Calculated properties

With r2SCAN+rVV10, we obtain for wurtzite Al₀.₇₅Sc₀.₂₅N co-doped with Ti on 8.33% of cation sites and C on 8.33% of anion sites (stress-free, Al₃₂Sc₁₂Ti₄C₄N₄₄ SQS supercell, one configuration) (remark: this method missed its lab check) a piezoelectric coupling coefficient kt^2 of 19.2 %.
Calculations on Si-substituted wurtzite Al₀.₆₇Sc₀.₃₃N (cation-site fraction 12.5%) with compensating cation vacancies (cation-site fraction 4.17%) (stress-free, Al₂₄Sc₁₆Si₆N₄₈ SQS supercell, one configuration) with r2SCAN+rVV10 (remark: this method missed its lab check) yield a piezoelectric coupling coefficient kt^2 of 15.5 %.